Relaxed structures from a DFT study of these cases:
- the reaction Zr* + F* + H2O(g) → Zr(OH)* + HF(g) at a top Zr atom (originally bonded to 6 F; already out on the surface, 6.4 Å from its lattice site) on fluorinated monoclinic ZrO2(-111), with 18.0 F per nm²
- the reaction Zr(OH)* + 3 F* → Zr vacancy + ZrF3(OH)(g) at a top Zr atom (originally bonded to 6 F; already out on the surface, 6.4 Å from its lattice site) on fluorinated monoclinic ZrO2(-111), with 18.0 F per nm²
- the reaction Zr* + 4 F* → Zr vacancy + ZrF4(g) at a top Zr atom (originally bonded to 6 F; already out on the surface, 6.4 Å from its lattice site) on fluorinated monoclinic ZrO2(-111), with 18.0 F per nm²
- the reaction Zr* + 4 F* + H2O(g) → Zr vacancy + ZrF3(OH)(g) + HF(g) at a top Zr atom (originally bonded to 6 F; already out on the surface, 6.4 Å from its lattice site) on fluorinated monoclinic ZrO2(-111), with 18.0 F per nm²
- a top Zr atom (originally bonded to 6 F; already out on the surface, 6.4 Å from its lattice site) carrying 1 OH (the surface has 1 F fewer) on fluorinated monoclinic ZrO2(-111), with 18.0 F per nm²

They can include metastable forms and reference structures, such as a clean host or a free molecule. Learned potentials proposed many of the starting structures, and made any amorphous part.

A slab (F47HO49Zr36), relaxed in r2SCAN+rVV10 with the first 48 atoms held:
133
Lattice="11.9703 0 0 -4.9808 11.1149 0 0 0 30" pbc="T T F"
F 9.416 1.998 6.005
F 3.769 5.708 6.004
F -1.879 9.416 6
F 6.556 1.361 6.582
F 0.907 5.067 6.582
F 7.224 8.771 6.582
F 2.499 2.951 6.812
F 8.819 6.657 6.812
F 3.168 10.36 6.813
F -0.054 2.424 6.918
F 6.268 6.127 6.92
F 0.618 9.832 6.919
F 1.662 0.015 7.116
F 7.983 3.722 7.116
F 2.332 7.427 7.116
F 10.669 0.321 7.457
F 5.018 4.027 7.457
F -0.633 7.733 7.457
Zr 9.733 2.516 7.792
Zr 4.082 6.221 7.793
Zr -1.568 9.925 7.79
O 4.276 0.652 7.855
O -1.375 4.358 7.854
O 4.945 8.062 7.856
Zr 6.382 0.217 8.083
Zr 0.73 3.923 8.081
Zr 7.05 7.628 8.082
Zr 3.832 2.529 8.253
Zr -1.818 6.235 8.253
Zr 4.502 9.94 8.254
F 8.421 0.907 8.529
F 2.77 4.612 8.528
F -2.88 8.319 8.529
Zr 0.496 0.382 8.725
Zr 6.815 4.087 8.724
Zr 1.165 7.793 8.724
F 1.828 2.098 8.913
F 8.149 5.802 8.914
F 2.499 9.507 8.915
O 5.924 2.207 8.965
O 0.273 5.912 8.964
O 6.593 9.617 8.966
O -0.662 2.122 9.224
O 5.658 5.827 9.225
O 0.008 9.533 9.225
O 8.57 3.279 9.473
O 2.92 6.984 9.473
O -2.73 10.69 9.473
O 3.85 2.963 10.199
O -1.798 6.67 10.198
O 4.52 10.375 10.199
O 6.656 0.241 10.515
O 1.006 3.944 10.513
O 7.325 7.65 10.514
O 0.225 0.291 10.839
O 6.544 3.994 10.839
O 0.893 7.699 10.84
Zr 5.558 2.02 11.126
Zr -0.092 5.724 11.126
Zr 6.226 9.43 11.127
O 4.253 0.461 11.316
Zr -0.285 2.361 11.336
O -1.399 4.165 11.306
Zr 6.038 6.066 11.345
O 4.923 7.871 11.313
Zr 0.386 9.77 11.339
Zr 8.605 3.544 11.541
Zr 2.957 7.244 11.543
Zr -2.694 10.951 11.544
O 9.72 1.737 11.565
O 4.073 5.44 11.567
O -1.58 9.145 11.567
Zr -2.883 7.586 11.746
Zr 8.419 0.179 11.75
Zr 2.769 3.883 11.751
O 1.779 1.908 12.04
O 8.099 5.611 12.038
O 2.449 9.316 12.037
O 7.32 1.961 12.369
O 1.673 5.663 12.363
O -3.983 9.373 12.365
O 4.48 2.937 12.682
O -1.178 6.623 12.682
O 5.146 10.347 12.683
O -0.256 2.622 13.404
O 6.068 6.327 13.415
O 0.411 10.016 13.409
O 2.664 0.078 13.659
O 8.993 3.793 13.657
O 3.34 7.49 13.658
O 2.403 3.694 13.907
O -3.248 7.406 13.888
O 3.067 11.1 13.903
F 0.177 0.105 13.972
F 6.505 3.804 13.98
F 0.857 7.5 13.974
Zr 2.181 9.221 14.149
Zr 1.51 1.819 14.151
Zr 7.846 5.524 14.163
F 5.552 1.27 14.347
F -0.075 4.979 14.352
F 6.225 8.694 14.353
Zr 4.496 3.368 14.625
Zr -1.16 7.071 14.625
Zr 5.16 10.783 14.626
Zr 7.588 1.962 14.799
Zr 1.951 5.681 14.804
Zr -3.705 9.387 14.793
O 9.699 1.552 15.003
O 4.052 5.246 15.024
O -1.607 8.952 15.037
Zr -1.419 3.404 15.078
Zr 4.912 7.09 15.096
Zr -0.746 10.79 15.099
F 3.303 1.874 15.424
F 3.972 9.287 15.426
O -2.363 5.592 15.519
F 0.347 2.216 15.759
F 6.66 5.872 15.77
F 1.014 9.589 15.76
F 8.363 3.438 15.986
F 2.744 7.173 15.973
F -2.924 10.883 15.968
F 5.823 2.919 16.068
F 0.184 6.646 16.074
F 6.498 10.356 16.066
F 7.427 0.803 16.291
F 1.776 4.532 16.304
F 8.086 8.227 16.289
H -2.382 5.467 16.483
F 4.553 0.19 16.887
F -1.158 3.863 16.921
F 5.239 7.612 16.882

A slab (F47HO49Zr36), relaxed in r2SCAN+rVV10 with the first 48 atoms held:
133
Lattice="11.9703 0 0 -4.9808 11.1149 0 0 0 30" pbc="T T F"
F 9.416 1.998 6.005
F 3.769 5.708 6.004
F -1.879 9.416 6
F 6.556 1.361 6.582
F 0.907 5.067 6.582
F 7.224 8.771 6.582
F 2.499 2.951 6.812
F 8.819 6.657 6.812
F 3.168 10.36 6.813
F -0.054 2.424 6.918
F 6.268 6.127 6.92
F 0.618 9.832 6.919
F 1.662 0.015 7.116
F 7.983 3.722 7.116
F 2.332 7.427 7.116
F 10.669 0.321 7.457
F 5.018 4.027 7.457
F -0.633 7.733 7.457
Zr 9.733 2.516 7.792
Zr 4.082 6.221 7.793
Zr -1.568 9.925 7.79
O 4.276 0.652 7.855
O -1.375 4.358 7.854
O 4.945 8.062 7.856
Zr 6.382 0.217 8.083
Zr 0.73 3.923 8.081
Zr 7.05 7.628 8.082
Zr 3.832 2.529 8.253
Zr -1.818 6.235 8.253
Zr 4.502 9.94 8.254
F 8.421 0.907 8.529
F 2.77 4.612 8.528
F -2.88 8.319 8.529
Zr 0.496 0.382 8.725
Zr 6.815 4.087 8.724
Zr 1.165 7.793 8.724
F 1.828 2.098 8.913
F 8.149 5.802 8.914
F 2.499 9.507 8.915
O 5.924 2.207 8.965
O 0.273 5.912 8.964
O 6.593 9.617 8.966
O -0.662 2.122 9.224
O 5.658 5.827 9.225
O 0.008 9.533 9.225
O 8.57 3.279 9.473
O 2.92 6.984 9.473
O -2.73 10.69 9.473
O 3.85 2.974 10.196
O -1.802 6.668 10.201
O 4.523 10.368 10.198
O 6.654 0.245 10.512
O 1.007 3.95 10.517
O 7.332 7.639 10.526
O 0.224 0.285 10.841
O 6.546 3.997 10.841
O 0.895 7.702 10.838
Zr 5.539 2.026 11.13
Zr -0.087 5.728 11.121
Zr 6.236 9.424 11.128
O 4.245 0.459 11.29
Zr -0.286 2.364 11.34
O -1.398 4.169 11.306
O 4.931 7.867 11.314
Zr 0.383 9.775 11.34
Zr 6.043 6.06 11.361
Zr 8.61 3.552 11.528
Zr 2.961 7.253 11.544
Zr -2.694 10.948 11.547
O 9.715 1.735 11.56
O 4.076 5.445 11.579
O -1.577 9.141 11.586
Zr 8.422 0.169 11.73
Zr 2.774 3.884 11.756
Zr -2.886 7.572 11.768
O 1.774 1.912 12.031
O 2.444 9.326 12.034
O 8.108 5.597 12.076
O 7.314 1.959 12.365
O 1.673 5.675 12.374
O -3.978 9.36 12.378
O 4.459 2.917 12.684
O -1.167 6.637 12.676
O 5.155 10.344 12.675
O -0.267 2.614 13.403
O 6.084 6.31 13.435
O 0.438 10.094 13.41
O 2.672 0.099 13.65
O 8.982 3.728 13.643
O 3.355 7.532 13.64
O 2.38 3.705 13.911
O -3.244 7.382 13.931
F 0.848 7.55 13.939
O 3.095 11.112 13.898
F 0.189 0.1 13.969
F 6.452 3.798 13.985
Zr 1.5 1.826 14.139
Zr 7.831 5.474 14.224
Zr 2.19 9.244 14.156
F 5.565 1.366 14.448
F -0.093 4.981 14.359
F 6.231 8.698 14.358
Zr -1.149 7.11 14.603
Zr 5.18 10.791 14.617
Zr 7.659 2.013 14.651
Zr 4.446 3.399 14.66
Zr 1.931 5.71 14.789
Zr -3.695 9.386 14.801
O 9.726 1.557 15.028
O 4.011 5.303 14.996
O -1.589 8.987 15.002
Zr -1.416 3.409 15.13
Zr 4.904 7.117 15.093
Zr -0.738 10.838 15.101
F 3.27 1.874 15.43
F -2.278 5.605 15.425
F 3.982 9.317 15.433
F 0.352 2.237 15.764
F 6.656 5.947 15.8
F 1.032 9.649 15.763
O 8.291 3.654 15.855
F 2.689 7.252 15.925
F 0.188 6.672 16.045
F -2.925 10.888 15.962
F 6.503 10.36 16.068
F 5.577 3.171 16.228
F 7.397 1.045 16.273
F 1.77 4.569 16.298
F 8.113 8.251 16.313
H 8.06 3.669 16.794
F 4.522 0.185 16.908
F 5.166 7.604 16.9
F -1.197 3.816 16.968

A slab (F47HO49Zr36), relaxed in r2SCAN+rVV10 with the first 48 atoms held:
133
Lattice="11.9703 0 0 -4.9808 11.1149 0 0 0 30" pbc="T T F"
F 9.416 1.998 6.005
F 3.769 5.708 6.004
F -1.879 9.416 6
F 6.556 1.361 6.582
F 0.907 5.067 6.582
F 7.224 8.771 6.582
F 2.499 2.951 6.812
F 8.819 6.657 6.812
F 3.168 10.36 6.813
F -0.054 2.424 6.918
F 6.268 6.127 6.92
F 0.618 9.832 6.919
F 1.662 0.015 7.116
F 7.983 3.722 7.116
F 2.332 7.427 7.116
F 10.669 0.321 7.457
F 5.018 4.027 7.457
F -0.633 7.733 7.457
Zr 9.733 2.516 7.792
Zr 4.082 6.221 7.793
Zr -1.568 9.925 7.79
O 4.276 0.652 7.855
O -1.375 4.358 7.854
O 4.945 8.062 7.856
Zr 6.382 0.217 8.083
Zr 0.73 3.923 8.081
Zr 7.05 7.628 8.082
Zr 3.832 2.529 8.253
Zr -1.818 6.235 8.253
Zr 4.502 9.94 8.254
F 8.421 0.907 8.529
F 2.77 4.612 8.528
F -2.88 8.319 8.529
Zr 0.496 0.382 8.725
Zr 6.815 4.087 8.724
Zr 1.165 7.793 8.724
F 1.828 2.098 8.913
F 8.149 5.802 8.914
F 2.499 9.507 8.915
O 5.924 2.207 8.965
O 0.273 5.912 8.964
O 6.593 9.617 8.966
O -0.662 2.122 9.224
O 5.658 5.827 9.225
O 0.008 9.533 9.225
O 8.57 3.279 9.473
O 2.92 6.984 9.473
O -2.73 10.69 9.473
O 3.852 2.967 10.197
O -1.8 6.669 10.2
O 4.52 10.371 10.2
O 6.656 0.24 10.514
O 1.003 3.948 10.511
O 7.326 7.651 10.515
O 0.223 0.286 10.841
O 6.544 3.994 10.84
O 0.893 7.699 10.839
Zr 5.556 2.02 11.125
Zr -0.093 5.724 11.124
Zr 6.227 9.43 11.128
O 4.252 0.46 11.31
Zr -0.286 2.36 11.339
O -1.396 4.164 11.317
Zr 6.036 6.066 11.34
O 4.922 7.871 11.314
Zr 0.385 9.77 11.338
Zr 8.606 3.54 11.546
Zr 2.957 7.245 11.542
Zr -2.693 10.952 11.543
O 9.717 1.734 11.559
O 4.071 5.441 11.567
O -1.58 9.145 11.566
Zr 2.766 3.882 11.747
Zr 8.418 0.177 11.75
Zr -2.882 7.586 11.752
O 1.779 1.912 12.023
O 8.099 5.613 12.037
O 2.449 9.315 12.038
O 7.316 1.957 12.37
O 1.668 5.664 12.367
O -3.979 9.366 12.37
O 4.471 2.932 12.679
O -1.172 6.637 12.683
O 5.148 10.348 12.685
O -0.27 2.584 13.415
O 6.07 6.323 13.409
O 0.416 10.025 13.407
O 2.672 0.082 13.659
O 8.983 3.782 13.652
O 3.334 7.485 13.658
O 2.399 3.7 13.905
O -3.248 7.393 13.909
O 3.067 11.103 13.904
F 0.185 0.083 13.977
F 6.49 3.807 13.967
F 0.851 7.507 13.972
Zr 1.504 1.817 14.147
Zr 2.184 9.227 14.149
Zr 7.834 5.512 14.152
F 5.544 1.279 14.352
F -0.091 4.975 14.363
F 6.228 8.69 14.36
Zr 4.485 3.368 14.621
Zr -1.155 7.069 14.624
Zr 5.163 10.791 14.628
Zr 7.588 1.981 14.791
Zr 1.952 5.685 14.793
Zr -3.703 9.38 14.795
O 9.677 1.55 15.026
O 4.053 5.251 15.017
O -1.599 8.949 15.018
Zr -1.409 3.386 15.129
Zr 4.912 7.093 15.099
Zr -0.743 10.793 15.095
F 3.291 1.882 15.438
F -2.34 5.576 15.431
F 3.978 9.287 15.422
O 0.347 2.259 15.789
F 6.668 5.891 15.761
F 1.016 9.593 15.76
F 8.363 3.488 15.959
F 2.738 7.179 15.967
F -2.913 10.868 15.976
F 5.818 2.944 16.065
F 0.184 6.641 16.067
F 6.486 10.358 16.078
F 7.409 0.831 16.29
F 1.805 4.556 16.323
F 8.093 8.237 16.299
H 0.594 2.411 16.71
F 4.549 0.192 16.887
F 5.224 7.601 16.89
F -1.155 3.886 16.952

A slab (F47HO49Zr36), relaxed in r2SCAN+rVV10 with the first 48 atoms held:
133
Lattice="11.9703 0 0 -4.9808 11.1149 0 0 0 30" pbc="T T F"
F 9.416 1.998 6.005
F 3.769 5.708 6.004
F -1.879 9.416 6
F 6.556 1.361 6.582
F 0.907 5.067 6.582
F 7.224 8.771 6.582
F 2.499 2.951 6.812
F 8.819 6.657 6.812
F 3.168 10.36 6.813
F -0.054 2.424 6.918
F 6.268 6.127 6.92
F 0.618 9.832 6.919
F 1.662 0.015 7.116
F 7.983 3.722 7.116
F 2.332 7.427 7.116
F 10.669 0.321 7.457
F 5.018 4.027 7.457
F -0.633 7.733 7.457
Zr 9.733 2.516 7.792
Zr 4.082 6.221 7.793
Zr -1.568 9.925 7.79
O 4.276 0.652 7.855
O -1.375 4.358 7.854
O 4.945 8.062 7.856
Zr 6.382 0.217 8.083
Zr 0.73 3.923 8.081
Zr 7.05 7.628 8.082
Zr 3.832 2.529 8.253
Zr -1.818 6.235 8.253
Zr 4.502 9.94 8.254
F 8.421 0.907 8.529
F 2.77 4.612 8.528
F -2.88 8.319 8.529
Zr 0.496 0.382 8.725
Zr 6.815 4.087 8.724
Zr 1.165 7.793 8.724
F 1.828 2.098 8.913
F 8.149 5.802 8.914
F 2.499 9.507 8.915
O 5.924 2.207 8.965
O 0.273 5.912 8.964
O 6.593 9.617 8.966
O -0.662 2.122 9.224
O 5.658 5.827 9.225
O 0.008 9.533 9.225
O 8.57 3.279 9.473
O 2.92 6.984 9.473
O -2.73 10.69 9.473
O 3.838 2.947 10.202
O -1.812 6.653 10.206
O 4.531 10.416 10.188
O 6.661 0.235 10.534
O 1.011 3.934 10.525
O 7.327 7.638 10.544
O 0.229 0.308 10.82
O 6.547 4.007 10.814
O 0.898 7.7 10.843
Zr 5.57 2.019 11.127
Zr -0.106 5.745 11.152
Zr 6.202 9.441 11.15
O 4.256 0.46 11.308
Zr -0.274 2.355 11.279
O -1.388 4.154 11.309
Zr 6.032 6.075 11.35
O 4.904 7.865 11.257
Zr 0.388 9.771 11.348
Zr 8.6 3.555 11.491
Zr 2.96 7.248 11.537
Zr -2.691 10.963 11.536
O 9.777 1.767 11.636
O 4.067 5.433 11.602
O -1.59 9.148 11.553
Zr 8.448 0.176 11.778
Zr 2.772 3.853 11.787
Zr -2.87 7.578 11.78
O 2.468 9.32 12.038
O 1.711 1.908 12.136
O 8.085 5.589 12.079
O 7.386 2.002 12.31
O -3.98 9.396 12.347
O 1.65 5.658 12.39
O 4.499 2.916 12.656
O -1.147 6.646 12.702
O 5.124 10.3 12.67
O 6.056 6.47 13.419
O 0.422 9.962 13.409
F -0.227 2.783 13.47
O 2.744 0.034 13.632
F 9.235 3.974 13.624
O 3.302 7.452 13.643
O 8.053 0.036 13.921
O 2.458 3.713 13.931
O -3.246 7.462 13.923
O 0.172 0.189 14.12
O 6.629 3.821 14.053
Zr 2.204 9.227 14.144
Zr 7.678 5.546 14.192
F 0.836 7.471 14.21
F 5.624 1.233 14.302
Zr 1.56 1.673 14.283
F 6.238 8.836 14.533
Zr 4.663 3.453 14.584
F -0.124 5.054 14.565
Zr -3.65 9.53 14.628
Zr 2.078 5.675 14.678
Zr -1.229 7.138 14.711
Zr 5.218 10.943 14.676
O 9.694 1.777 14.872
Zr 7.56 1.985 14.865
O 4.141 5.316 15.042
O -1.601 9.053 15.062
Zr -0.677 10.83 15.138
Zr 4.886 7.236 15.205
F 3.447 1.887 15.346
Zr -1.402 3.528 15.433
F 3.984 9.298 15.353
F -2.43 5.591 15.456
O 0.385 2.465 15.848
F 6.693 6.17 15.835
F 1.1 9.741 15.773
F 2.006 0.045 15.888
F 8.416 3.568 15.943
F 2.729 7.231 15.941
F 5.822 2.811 16.129
F 1.74 4.794 16.335
F 8.022 8.674 16.301
F 7.545 0.87 16.397
F -0.33 6.862 16.391
F 5.91 10.745 16.452
H 0.63 2.439 16.782
F 4.48 0.148 16.966
F 5.077 7.62 17.033
F -1.306 3.786 17.286

A slab (F47HO49Zr36), relaxed in r2SCAN+rVV10 with the first 48 atoms held:
133
Lattice="11.9703 0 0 -4.9808 11.1149 0 0 0 30" pbc="T T F"
F 9.416 1.998 6.005
F 3.769 5.708 6.004
F -1.879 9.416 6
F 6.556 1.361 6.582
F 0.907 5.067 6.582
F 7.224 8.771 6.582
F 2.499 2.951 6.812
F 8.819 6.657 6.812
F 3.168 10.36 6.813
F -0.054 2.424 6.918
F 6.268 6.127 6.92
F 0.618 9.832 6.919
F 1.662 0.015 7.116
F 7.983 3.722 7.116
F 2.332 7.427 7.116
F 10.669 0.321 7.457
F 5.018 4.027 7.457
F -0.633 7.733 7.457
Zr 9.733 2.516 7.792
Zr 4.082 6.221 7.793
Zr -1.568 9.925 7.79
O 4.276 0.652 7.855
O -1.375 4.358 7.854
O 4.945 8.062 7.856
Zr 6.382 0.217 8.083
Zr 0.73 3.923 8.081
Zr 7.05 7.628 8.082
Zr 3.832 2.529 8.253
Zr -1.818 6.235 8.253
Zr 4.502 9.94 8.254
F 8.421 0.907 8.529
F 2.77 4.612 8.528
F -2.88 8.319 8.529
Zr 0.496 0.382 8.725
Zr 6.815 4.087 8.724
Zr 1.165 7.793 8.724
F 1.828 2.098 8.913
F 8.149 5.802 8.914
F 2.499 9.507 8.915
O 5.924 2.207 8.965
O 0.273 5.912 8.964
O 6.593 9.617 8.966
O -0.662 2.122 9.224
O 5.658 5.827 9.225
O 0.008 9.533 9.225
O 8.57 3.279 9.473
O 2.92 6.984 9.473
O -2.73 10.69 9.473
O 3.84 2.955 10.201
O -1.811 6.653 10.202
O 4.531 10.413 10.19
O 6.663 0.247 10.537
O 1.009 3.927 10.517
O 7.328 7.633 10.545
O 0.232 0.308 10.821
O 6.549 4.006 10.816
O 0.896 7.702 10.841
Zr 5.56 2.024 11.129
Zr -0.09 5.735 11.131
Zr 6.199 9.439 11.154
O 4.251 0.459 11.291
Zr -0.275 2.351 11.275
O -1.386 4.157 11.31
O 4.911 7.86 11.263
Zr 0.391 9.776 11.349
Zr 6.036 6.068 11.37
Zr 8.601 3.563 11.485
Zr 2.959 7.248 11.547
Zr -2.688 10.956 11.531
O 9.768 1.772 11.618
O 4.078 5.432 11.618
O -1.586 9.141 11.57
Zr 8.451 0.179 11.776
Zr 2.766 3.863 11.795
Zr -2.887 7.573 11.772
O 2.466 9.329 12.027
O 1.723 1.898 12.138
O 8.094 5.586 12.094
O 7.388 2.009 12.33
O 1.656 5.657 12.371
O -3.984 9.394 12.353
O 4.465 2.9 12.658
O -1.155 6.636 12.678
O 5.139 10.315 12.675
F -0.244 2.713 13.423
O 6.084 6.479 13.444
O 0.436 10.022 13.405
O 2.744 0.027 13.629
F 9.243 3.977 13.638
O 3.343 7.5 13.63
O 8.067 0.046 13.917
O 2.422 3.72 13.933
O -3.22 7.455 13.923
O 6.584 3.851 13.983
F 0.864 7.517 13.988
Zr 2.222 9.246 14.137
O 0.191 0.185 14.182
Zr 7.706 5.525 14.241
F 5.612 1.268 14.322
Zr 1.573 1.676 14.265
F -0.118 4.946 14.448
Zr 4.63 3.487 14.576
Zr -1.154 7.153 14.619
F 6.251 8.853 14.554
Zr -3.629 9.516 14.637
Zr 5.221 10.952 14.693
Zr 7.546 2.03 14.796
Zr 1.987 5.685 14.767
O 9.695 1.795 14.882
O 4.084 5.342 15.04
O -1.558 9.026 15.079
Zr -0.668 10.84 15.14
Zr 4.881 7.237 15.161
F 3.438 1.897 15.333
Zr -1.415 3.533 15.44
F 3.987 9.311 15.363
F -2.301 5.663 15.481
F 0.354 2.45 15.785
F 1.091 9.703 15.766
F 2.079 0.001 15.898
O 8.367 3.706 15.889
F 6.694 6.151 15.859
F 2.674 7.272 15.912
F 5.809 2.905 16.121
F 0.093 6.702 16.102
F 1.769 4.654 16.344
F 8.041 8.66 16.31
F 7.51 0.953 16.362
F 5.859 10.768 16.485
H 8.101 3.804 16.812
F 4.567 0.213 16.944
F 5.034 7.583 17.007
F -1.334 3.773 17.296

A slab (F47HO49Zr36), relaxed in r2SCAN+rVV10 with the first 48 atoms held:
133
Lattice="11.9703 0 0 -4.9808 11.1149 0 0 0 30" pbc="T T F"
F 9.416 1.998 6.005
F 3.769 5.708 6.004
F -1.879 9.416 6
F 6.556 1.361 6.582
F 0.907 5.067 6.582
F 7.224 8.771 6.582
F 2.499 2.951 6.812
F 8.819 6.657 6.812
F 3.168 10.36 6.813
F -0.054 2.424 6.918
F 6.268 6.127 6.92
F 0.618 9.832 6.919
F 1.662 0.015 7.116
F 7.983 3.722 7.116
F 2.332 7.427 7.116
F 10.669 0.321 7.457
F 5.018 4.027 7.457
F -0.633 7.733 7.457
Zr 9.733 2.516 7.792
Zr 4.082 6.221 7.793
Zr -1.568 9.925 7.79
O 4.276 0.652 7.855
O -1.375 4.358 7.854
O 4.945 8.062 7.856
Zr 6.382 0.217 8.083
Zr 0.73 3.923 8.081
Zr 7.05 7.628 8.082
Zr 3.832 2.529 8.253
Zr -1.818 6.235 8.253
Zr 4.502 9.94 8.254
F 8.421 0.907 8.529
F 2.77 4.612 8.528
F -2.88 8.319 8.529
Zr 0.496 0.382 8.725
Zr 6.815 4.087 8.724
Zr 1.165 7.793 8.724
F 1.828 2.098 8.913
F 8.149 5.802 8.914
F 2.499 9.507 8.915
O 5.924 2.207 8.965
O 0.273 5.912 8.964
O 6.593 9.617 8.966
O -0.662 2.122 9.224
O 5.658 5.827 9.225
O 0.008 9.533 9.225
O 8.57 3.279 9.473
O 2.92 6.984 9.473
O -2.73 10.69 9.473
O 3.827 2.943 10.207
O -1.817 6.653 10.201
O 4.527 10.382 10.206
O 6.654 0.235 10.504
O 0.975 3.878 10.504
O 7.349 7.654 10.54
O 0.238 0.3 10.833
O 6.553 3.997 10.83
O 0.876 7.728 10.831
Zr 5.556 2.015 11.086
Zr -0.087 5.715 11.122
Zr 6.22 9.421 11.137
O 4.242 0.473 11.322
Zr -0.291 2.342 11.288
Zr 6.026 6.059 11.338
O 4.943 7.86 11.284
O -1.393 4.136 11.378
Zr 0.385 9.774 11.356
O 4.078 5.427 11.535
Zr 2.944 7.229 11.542
Zr -2.68 10.963 11.539
O 9.718 1.737 11.603
Zr 8.607 3.56 11.561
O -1.585 9.149 11.596
Zr 8.432 0.147 11.765
Zr 2.755 3.906 11.795
Zr -2.873 7.559 11.779
O 2.442 9.333 12.032
O 8.069 5.619 12.086
O 1.756 1.89 12.152
O 1.684 5.673 12.155
O 7.287 1.946 12.337
O -3.984 9.399 12.399
O 4.575 2.997 12.666
O -1.186 6.593 12.673
O 5.197 10.34 12.698
F -0.276 2.499 13.41
O 5.928 6.168 13.447
O 0.465 10.141 13.427
O 3.461 7.583 13.584
O 8.739 3.698 13.688
O -2.295 11.094 13.693
O 2.454 3.722 13.928
O -3.253 7.404 13.923
O 8.131 0.031 13.951
F 0.809 7.586 14.027
Zr 2.183 9.165 14.137
Zr 7.732 5.451 14.21
Zr 1.476 1.714 14.255
F 0.096 5.057 14.309
O 0.217 0.098 14.49
Zr 7.775 2.098 14.541
F 6.204 8.741 14.52
F 5.657 1.374 14.613
Zr 4.577 3.341 14.578
Zr -1.125 6.872 14.642
Zr -3.524 9.432 14.594
Zr 5.232 10.737 14.689
O 6.511 3.779 14.798
F 9.83 1.594 15.01
O -1.487 8.831 15.039
Zr 4.764 6.99 15.079
Zr -0.66 10.725 15.191
O 3.992 5.115 15.343
F 3.373 1.829 15.376
F 3.874 9.254 15.426
Zr 1.789 5.114 15.54
F -2.49 5.575 15.49
F 0.965 2.976 15.771
F 6.719 6.287 15.796
F 1.116 9.641 15.812
F 2.605 7.049 15.865
F -2.673 10.774 16.042
F 0.151 6.399 16.241
F 7.637 1.771 16.412
F 7.858 8.681 16.39
F 5.772 10.385 16.636
F 4.731 0.286 16.916
O 5.049 7.651 17.027
F 2.059 4.649 17.33
H 4.221 7.873 17.476
Zr 6.554 8.929 18.156
F -4.319 10.379 18.705
F 7.44 7.429 18.905
F 5.012 9.193 19.247

A slab (F47HO49Zr36), relaxed in r2SCAN+rVV10 with the first 48 atoms held:
133
Lattice="11.9703 0 0 -4.9808 11.1149 0 0 0 30" pbc="T T F"
F 9.416 1.998 6.005
F 3.769 5.708 6.004
F -1.879 9.416 6
F 6.556 1.361 6.582
F 0.907 5.067 6.582
F 7.224 8.771 6.582
F 2.499 2.951 6.812
F 8.819 6.657 6.812
F 3.168 10.36 6.813
F -0.054 2.424 6.918
F 6.268 6.127 6.92
F 0.618 9.832 6.919
F 1.662 0.015 7.116
F 7.983 3.722 7.116
F 2.332 7.427 7.116
F 10.669 0.321 7.457
F 5.018 4.027 7.457
F -0.633 7.733 7.457
Zr 9.733 2.516 7.792
Zr 4.082 6.221 7.793
Zr -1.568 9.925 7.79
O 4.276 0.652 7.855
O -1.375 4.358 7.854
O 4.945 8.062 7.856
Zr 6.382 0.217 8.083
Zr 0.73 3.923 8.081
Zr 7.05 7.628 8.082
Zr 3.832 2.529 8.253
Zr -1.818 6.235 8.253
Zr 4.502 9.94 8.254
F 8.421 0.907 8.529
F 2.77 4.612 8.528
F -2.88 8.319 8.529
Zr 0.496 0.382 8.725
Zr 6.815 4.087 8.724
Zr 1.165 7.793 8.724
F 1.828 2.098 8.913
F 8.149 5.802 8.914
F 2.499 9.507 8.915
O 5.924 2.207 8.965
O 0.273 5.912 8.964
O 6.593 9.617 8.966
O -0.662 2.122 9.224
O 5.658 5.827 9.225
O 0.008 9.533 9.225
O 8.57 3.279 9.473
O 2.92 6.984 9.473
O -2.73 10.69 9.473
O 3.829 2.944 10.207
O -1.818 6.655 10.202
O 4.527 10.386 10.204
O 6.656 0.233 10.506
O 0.976 3.879 10.504
O 7.35 7.654 10.541
O 0.239 0.301 10.834
O 6.554 3.997 10.83
O 0.877 7.73 10.83
Zr 5.558 2.013 11.087
Zr -0.089 5.717 11.123
Zr 6.218 9.425 11.141
O 4.244 0.472 11.323
Zr -0.29 2.343 11.287
Zr 6.027 6.063 11.331
O 4.941 7.86 11.272
O -1.394 4.138 11.374
Zr 0.387 9.775 11.359
O 4.081 5.427 11.538
Zr 2.943 7.23 11.536
Zr -2.68 10.961 11.541
O 9.72 1.738 11.606
Zr 8.608 3.56 11.56
O -1.582 9.148 11.597
Zr 8.44 0.143 11.77
Zr 2.756 3.907 11.794
Zr -2.874 7.563 11.783
O 2.442 9.331 12.039
O 1.763 1.893 12.148
O 8.063 5.621 12.09
O 1.685 5.673 12.153
O 7.289 1.944 12.34
O -3.983 9.399 12.4
O 4.573 2.993 12.668
O -1.187 6.593 12.677
O 5.191 10.333 12.694
F -0.267 2.512 13.403
O 5.925 6.192 13.447
O 0.472 10.144 13.432
O 3.472 7.577 13.572
O 8.744 3.703 13.687
O -2.291 11.093 13.695
O 2.459 3.733 13.937
O -3.252 7.406 13.93
O 8.132 0.028 13.969
F 0.811 7.589 14.023
Zr 2.189 9.165 14.145
Zr 1.481 1.713 14.249
Zr 7.739 5.454 14.212
F 0.101 5.059 14.314
O 0.218 0.109 14.489
Zr 7.78 2.103 14.541
F 6.216 8.751 14.531
F 5.663 1.379 14.623
Zr 4.579 3.341 14.579
Zr -1.123 6.876 14.645
Zr -3.53 9.434 14.613
Zr 5.228 10.742 14.711
O 6.512 3.782 14.777
F 9.841 1.611 14.996
Zr 4.768 6.991 15.045
O -1.485 8.834 15.048
Zr -0.658 10.726 15.191
O 4.013 5.126 15.347
F 3.376 1.832 15.376
F 3.907 9.22 15.414
Zr 1.796 5.126 15.538
F -2.487 5.573 15.49
F 0.948 2.947 15.77
F 6.705 6.255 15.797
F 2.61 7.046 15.842
F 1.122 9.643 15.814
F -2.675 10.79 16.046
F 0.156 6.401 16.244
F 7.657 1.813 16.419
F 7.858 8.705 16.4
O 5.717 10.509 16.738
F 4.731 0.288 16.917
F 5.126 7.737 16.927
H 11.139 0.166 17.123
F 2.068 4.615 17.314
Zr 6.459 8.908 18.18
F -4.421 10.38 18.724
F 7.404 7.363 18.761
F 5.049 9.06 19.432
